amorphous SiO2 with 4.1 OH per nm², tetrakis(ethylmethylamido)hafnium adsorbed on a full inhibitor layer of butylphosphonic acid (bound by BuPO3H2 + OH* → PC4H10O3* + H2O; 3.4 per nm²), 1.45 nm² cell by optB88-vdW//r²SCAN+rVV10 (remark: not checked against measurements; one patch of a glass that a learned potential made; the slab has a lower form) => molecular E_ads, negative for exothermic adsorption -1.38 eV